First-principles data

- Mo (110), bare, reaction Ru(EtCp)2 → C14H17Ru* + H* (by C-H scission; Ru(EtCp)2 = bis(ethylcyclopentadienyl)ruthenium) at a full inhibitor layer of pyridine (bound by pyridine → C5H4N* + ½ H2; 4.6 per nm²), A = 1.54 nm² per cell: optB88-vdW//r2SCAN+rVV10 (remark: not checked against measurements; the inhibitors move aside, over an unknown barrier) transition-state energy referenced to the reactants at infinite separation 1.16 eV, E_a from the adsorbed state 2.09 eV, ΔE‡ shift of the TS level by the inhibitor (inhibited − uninhibited, best site on each) 3.64 eV, E(adsorbed products) − E(separated reactants) 0.69 eV